[HISS] Hf2 N4 Zr3 (P-3m1, #164), (10-10) surface, 11.1 Å thick film: WF = 3.5 eV
[HSE06] Ni6 Pt1 Zn2 (C2/m, #12), (100) surface, 3.8 Å thick film: WF = 4.1 eV
[r2SCAN+SOC] N2 Ti3 Zr1 (Amm2, #38), (010) surface, 10.4 Å thick film: WF = 3.6 eV
[r2SCAN] Al2 Ir2 Ni1 Ru3 (P4/mmm, #123), (110) surface, 5.8 Å thick film: WF = 5.0 eV
[r2SCAN] Al2 Cu5 Ga1 (I4/mmm, #139), (100) surface, 4.2 Å thick film: WF = 4.8 eV
[PBEsol] C1 Hf1 In1 Nb1 (P-3m1, #164), (11-20) surface, 8.1 Å thick film: WF = 3.5 eV
[SG4] Ag1 Au1 Ca1 In1 (F-43m, #216), (110) surface, 9.8 Å thick film: WF = 3.1 eV
[HSE06] Cr1 N5 Nb4 (I4/m, #87), (110) surface, 9.7 Å thick film: WF = 3.3 eV
[TASK] Ba1 Bi3 (Pm-3m, #221), (111) surface, 11.7 Å thick film: WF = 2.6 eV
[r2SCAN] Fe3 Ir8 (C2/m, #12), (100) surface, 8.1 Å thick film (remark: doubtful): WF = 5.0 eV
[r2SCAN] MgPdAuZn (F-43m), (110) surface, 13.3 Å film: WF = 4.4 eV
[PBEsol] Co2 Si1 Ti1 (Fm-3m, #225), (110) surface, 8.0 Å thick film: WF = 4.4 eV
[PBEsol] rhombohedral trinickel diselenide, (10-10) surface, 6.9 Å thick film: WF = 5.0 eV
[r2SCAN] Pt4Ni5, (100) film, about 8 Å thick ({110} on the underlying cubic axes), with Co for the outermost Ni: WF = 4.8 eV
[r2SCAN+SOC] Al1 Au1 Ta2 (P4mm, #99), (110) surface, 4.0 Å thick film: WF = 4.6 eV
[HISS] MgHf2Ni2, (100) film, about 7 Å thick (on the ordered crystal's own axes), with Ti for the outermost Hf (remark: doubtful): WF = 3.9 eV
[optB88-vdW] inverse Heusler Fe2CoAl, (110) surface, 9.9 Å thick film: WF = 4.7 eV
[mBEEF] In2AsSb (P4/nmm), (100) surface, 11.3 Å film (remark: doubtful): WF = 4.5 eV
[r2SCAN] Co1 Cu6 Ni1 (P3m1, #156), (11-20) surface, 6.2 Å thick film: WF = 4.4 eV
[PBEsol] TiNbNi2Zn2 (P-3m1), (11-20) surface, 8.5 Å film: WF = 4.8 eV
[PBEsol] rock-salt thorium mononitride, (001) surface, 10.2 Å thick film: WF = 2.2 eV [expt.: ThN (Fm-3m): work function 3.1 eV]
[r2SCAN] Al8 Au1 (I4/mmm, #139), (001) surface, 4.0 Å thick film: WF = 4.4 eV
[HSE06] ZrGa2Al3, (001) film, about 12 Å thick (on the ordered crystal's own axes), with Ge for the outermost Al: WF = 4.1 eV
[r2SCAN] Ti5Ru6Al (Immm), (001) surface, 6.4 Å film: WF = 4.8 eV
[PBEsol] Ag1 Pd2 Sb1 (Fm-3m, #225), (110) surface, 6.8 Å thick film: WF = 4.8 eV
[BEEF-vdW] La2AgCu (Pmc21), (110) surface, 11.0 Å film: WF = 3.9 eV
[r2SCAN] Co4 Ta1 W1 (P6_3mc, #186), (10-10) surface, 12.1 Å thick film: WF = 4.4 eV
[HISS] MoNi8 (I4/mmm), (100) surface, 11.2 Å film (remark: doubtful: the cells may be in different spin or electronic states, so their differences needn't come from the stated change): WF = 4.8 eV
[PBEsol] Ge1 Mn1 Sc1 (P4/nmm, #129), (001) surface, 20.2 Å thick film: WF = 3.2 eV
[LDA] In8 Sn1 (I4/mmm, #139), (110) surface, 20.4 Å thick film: WF = 4.2 eV
[optPBE-vdW] Al3 Ga1 Ge2 W3 (C2, #5), (001) surface, 6.7 Å thick film: WF = 4.4 eV
[HSE06] Ga4 Ir2 Sc3 (C2/m, #12), (001) surface, 13.9 Å thick film: WF = 4.2 eV